First-principles data

isolated O⁰–V⁰ atom pair, zero of energy at infinitely separated atoms, lowest electronic state obtained
functional: scalar-relativistic MP2
remark: not checked against measurements
interaction energy ΔE_int at 0.125 Å: 9192.3 eV
interaction energy ΔE_int at 0.15 Å: 6715.6 eV
interaction energy ΔE_int at 0.2 Å: 3869.5 eV
interaction energy ΔE_int at 0.25 Å: 2399.7 eV
interaction energy ΔE_int at 0.3 Å: 1585.2 eV
interaction energy ΔE_int at 0.35 Å: 1105.4 eV

regular gallium-oxygen bond near the interface of amorphous Al2O3 on amorphous In3GaZn2O8, 0.4 Å into the amorphous Al2O3 from interface 1, total charge 0, reaction: Ga-O + NH3 → Ga-NH2 + H-O
functional: HISS
remark: one path at one site in one model; not checked against measurements
E_IS relative to neutral site + NH3(g): 0.22 eV

4H-SiC, pair made of an O-for-C substitution and a C monovacancy (OC–VC), 4H polytype, charge -1, spin 1/2, on the hexagonal site of C and the quasi-cubic site of C, about Cs symmetry, nucleus: Si with 4 C at 1.88 to 1.92 Å, 4.15 Å from the atom with the most spin
functional: hybrid DFT (HSE06)
remark: the isotropic part lacks core polarization
smallest-magnitude principal value of the ²⁹Si hyperfine tensor: -29.9 MHz
²⁹Si principal hyperfine coupling constant (intermediate in magnitude): -30.2 MHz
largest-magnitude principal value of the ²⁹Si hyperfine tensor: -30.6 MHz

V_O near the m-HfO2(001)/a-SiO2 interface, 6.2 Å deep in the a-SiO2 layer measured from interface 2, bonded to 2 Si
functional: TASK
remark: one site in one model; shallow levels aren't counted; includes a wider rearrangement of the stack
preferred charge state with E_F at the top of the valence band of monoclinic HfO2: 2 e
stable charge state for a Fermi level at the conduction band bottom of monoclinic HfO2: 0.00 e

wurtzite AlN alloyed with Sc at 16.7% of the cation sites, (0001) film, 0% epitaxial strain, one Al40Sc8N48 SQS supercell
functional: DFT (r2SCAN)
remark: the same calculation in HSE06 missed its lab check
calculated bandgap (counting any defect levels): 4.28 eV

Si, Hf interstitial defect (Hf_i), global-minimum configuration found for each charge state
functional: hybrid DFT (HSE06)
remark: the spin is unsure
ε(+1/0) − E_VBM at ΔV/V = -1.5% (hydrostatic): 0.846 eV
ε(+1/0) − E_VBM at ΔV/V = +1.5% (hydrostatic): 0.897 eV
(+1/0) transition level above the valence band maximum under -2% biaxial (001) in-plane strain, for the lowest-energy orientation: 0.684 eV
(+1/0) transition level above the valence band maximum under +2% biaxial (001) in-plane strain, for the lowest-energy orientation: 0.672 eV
thermodynamic transition level (+1/0) relative to the valence band maximum, uniaxial stress along [110] giving -1% strain, energetically preferred orientation: 0.779 eV
thermodynamic transition level (+1/0) relative to the valence band maximum, uniaxial stress along [110] giving +1% strain, energetically preferred orientation: 0.833 eV

a-In–Ga–Zn–O with cation ratio In:Ga:Zn = 1:1:4, O atom (bonded to 1 Ga and 3 Zn; 3.04 Å from the defect) at an O vacancy (charge 0; the missing O was bonded to 1 Ga and 2 Zn; nearest metals Ga at 1.5 Å, Zn at 1.7 Å, Zn at 1.7 Å, Zn at 3.4 Å and Zn at 3.4 Å)
functional: HSE06 on r2SCAN geometries
remark: such values missed their lab check; a learned potential made the glass
¹⁷O quadrupolar coupling constant C_Q: 2.76 MHz

bare W(110), tetrakis(dimethylamido)molybdenum adsorbed on a full inhibitor layer of (dimethylamino)trimethylsilane (bound by SiMe3(NMe2) → SiC5H14N* + ½ H2; 2.0 per nm²), less one molecule per cell,, 1.48 nm² cell
functional: transition-state theory on r2SCAN+rVV10
remark: not checked against measurements; with estimated vibrations
Arrhenius E_a for molecular desorption at 250 °C: 3.03 eV
log₁₀ of the Arrhenius prefactor for desorption of the intact molecule, in s⁻¹, at 250 °C: 23.1
log10 k_des (k_des in s⁻¹) for desorption of the intact molecule at 150 °C: -12.9
log10 k_des (k_des in s⁻¹) for desorption of the intact molecule at 250 °C: -6.0
log10 k_des (k_des in s⁻¹) for desorption of the intact molecule at 350 °C: -1.4

H-covered Si(001)-2×1 doped with a single Sb atom at the first atom's dimer-partner site, reaction H* + H* → H2(g) (recombinative desorption) at neighbouring atoms of two dimers in one row (Si-H and Si-H), Sb site unoccupied by H, 2.36 nm² periodic cell
functional: ωB97M-V//r2SCAN+rVV10
remark: not checked against measurements
reaction energy to the separated products: 2.73 eV
ΔE_rxn (adsorbed products, before desorption): 2.68 eV
desorption energy of the volatile product: 0.06 eV

N2H4 adsorbed on Ir(111) precovered with 1.9 (MeCp) per nm², 1.61 nm² cell
functional: rev-vdW-DF2
minimum bond length from adsorbed-species nitrogen to surface iridium: 2.14 Å
intra-adsorbate N–H bond length: 1.03 Å
N–N bond distance in the adsorbate: 1.46 Å

free-standing Al2O3(001) (θ parent phase, C2/m, thickness of 6 cation layers), 11.8 × 2.9 × 5.6 Å cell setting, 2×1 lateral supercell, uptake of 1 NH3 per 34 Å² of each surface
functional: PBEsol on r2SCAN+rVV10 geometries
remark: not checked against measurements; sensitive to the arrangement of H
abs(E_vac(top face) − E_vac(bottom face)): 0.00 eV

gas-phase reaction MoO2(iPr-amd)2 → MoO(iPr-amd)2 + O, iPr-amd: N,N'-diisopropylacetamidinato
functional: ωB97M-V//PBE0-D3(BJ)
remark: not checked against measurements; the functionals disagree widely
bond dissociation enthalpy at 298 K: 497.0 kJ mol⁻¹
Gibbs free energy of reaction at 298 K and 1 bar: 454 kJ mol⁻¹
Gibbs free energy of reaction at 500 K and 1 bar: 424 kJ mol⁻¹
Gibbs free energy of reaction at 700 K and 1 bar: 393 kJ mol⁻¹